Simulation summary

surface reaction cyclo[CH2CH2CH2CH2CH2CH2CH2CH](ads) → cyclo[CH2CH2CH2CH2CH2CH2CHCH](ads) + H(ads) on Cu(111); harmonic transition-state theory on rev-vdW-DF2 (remark: this method missed its lab check on barriers); log10 of the rate constant of the forward reaction in s⁻¹ at 200 °C 8.7; log10 of the rate constant of the forward reaction in s⁻¹ at 300 °C 9.5; log10 of the rate constant of the forward reaction in s⁻¹ at 400 °C 10.1; log10 of the reverse rate coefficient in s⁻¹ per surface site at 300 °C, for unit coverages of the reacting species 6.1